We ran harmonic transition-state theory on optB88-vdW//rev-vdW-DF2 on the reaction Ru(PhEt)(chd)* → Ru(cyclo[C(CHCH3)CHCHCHCHCH])(chd)* + H* on Ru(0001) precovered with 7.5 O per nm² (1.59 nm² cell, PhEt: ethylbenzene, chd: 1,3-cyclohexadiene) (remark: the same calculation in rev-vdW-DF2 missed its lab check on clean surfaces' barriers; any barrier to entering the layer is left out; may be too fast, as any rise to the separated fragments isn't counted) and found that its log10 of the reaction probability per collision from the gas (300 °C, if the layer doesn't block it) is 0.0.
When the reaction Mo((CH3)3CN)2(N(CH3)2)2* → Mo((CH3)3CN)(N(CH3)2)2* + (CH3)3CN* on Mo(110) precovered with 9.1 NH per nm² (periodic surface cell of 1.75 square nanometres) is calculated with harmonic transition-state theory on optB88-vdW//rev-vdW-DF2 (remark: the same calculation in rev-vdW-DF2 missed its lab check on clean surfaces' barriers; the layer rearranges into a higher form than its reference, and a lower one may exist; may be too fast, as any rise to the separated fragments isn't counted), the log10 of the reaction probability per collision from the gas (300 °C, if the layer doesn't block it) is -16.3.
We ran harmonic transition-state theory on optB88-vdW//rev-vdW-DF2 on NH$_3$* decomposition to NH$_2$* and H* on the (111) face of rhodium carrying 1.9 acetylacetonate groups per square nanometer (1.57 nm² cell, acac: acetylacetonate) (remark: the same calculation in rev-vdW-DF2 missed its lab check on clean surfaces' barriers; any barrier to entering the layer is left out) and found that its log10 of the reaction probability per collision from the gas (300 °C, if the layer doesn't block it) is -4.0.
When the reaction AlH3(N(CH3)3)* → AlH2(N(CH3)3)* + H* on Al-terminated θ-CuAl2(001) precovered with 2.2 acac per nm² (1.83 nm² cell, acac: acetylacetonate) is calculated with harmonic transition-state theory on rev-vdW-DF2 (remark: this method missed its lab check on clean surfaces' barriers; the layer has a lower arrangement that the search missed; the barrier may be too high, as the path starts above the reactants' lowest state; the layer rearranges into a higher form than its reference, and a lower one may exist; may be too fast, as any rise to the separated fragments isn't counted), the log10 of the reaction probability per collision from the gas (300 °C, if the layer doesn't block it) is -4.4.
When the reaction Ir(acac)3* → Ir(CH3C(O)CC(CH3)O)(acac)2* + H* on Ir(111) precovered with 5.0 O per nm² (1.61 nm² cell, acac: acetylacetonate) is calculated with harmonic transition-state theory on rev-vdW-DF2 (remark: this method missed its lab check on clean surfaces' barriers; any barrier to entering the layer is left out; may be too fast, as any rise to the separated fragments isn't counted), the log10 of the reaction probability per collision from the gas (300 °C, if the layer doesn't block it) is -0.2.
When the decomposition of adsorbed HI to H and I adatoms on Si-terminated tetragonal-phase MoSi$_2$(112) already carrying 14.5 O adatoms per square nanometer (periodic surface cell of 1.24 square nanometres) is calculated with harmonic transition-state theory on optB88-vdW//rev-vdW-DF2 (remark: the same calculation in rev-vdW-DF2 missed its lab check on clean surfaces' barriers; the layer has a lower arrangement that the search missed; the surface itself rearranges; may include a further rebuilding of the surface; any barrier to entering the layer is left out), the log10 of the reaction probability per collision from the gas (300 °C, if the layer doesn't block it) is 0.0.
We ran harmonic transition-state theory on rev-vdW-DF2 on Co(CO)$_3$(NO)(a) → Co(CO)$_3$(a) + NO(a) on the cobalt (0001) surface (remark: this method missed its lab check on barriers; it probably has a faster way to split) and found that its log10 of the reaction probability per collision from the gas (300 °C) is 0.0.
We ran harmonic transition-state theory on RPBE//rev-vdW-DF2 on the reaction Co(iPr-dad)2* → Co(iPr-dad)* + iPr-dad* on Si-terminated CoSi2(111) precovered with 4.0 I per nm² (1.49 nm² cell, iPr-dad: 1,4-diisopropyl-1,4-diazabutadiene) (remark: the path may rise further; only an estimate, as no saddle converged; may be too fast, as any rise to the separated fragments isn't counted) and found that its log10 of the reaction probability per collision from the gas (300 °C, if the layer doesn't block it) is -39.7.
We ran harmonic transition-state theory on r2SCAN+rVV10//rev-vdW-DF2 on the reaction HCl* → Cl* + H* on Si-terminated C54-TiSi2(111) precovered with 10.3 Cl per nm² (periodic surface cell of 1.36 square nanometres) (remark: the same calculation in rev-vdW-DF2 missed its lab check on clean surfaces' barriers; the layer has a lower arrangement that the search missed; the surface itself rearranges; counts from the reactant's rearranged layer; may include a further rebuilding of the surface; the saddle is mainly another motion than the bond's breaking) and found that its log10 of the reaction probability per collision from the gas (300 °C, if the layer doesn't block it) is -6.5.
We ran harmonic transition-state theory on rev-vdW-DF2 on the dissociation of adsorbed HCN into adsorbed CN and H on the Hf/N-terminated HfN(100) surface (remark: this method missed its lab check on barriers) and found that its log10 of the reaction probability per collision from the gas (300 °C) is 0.0.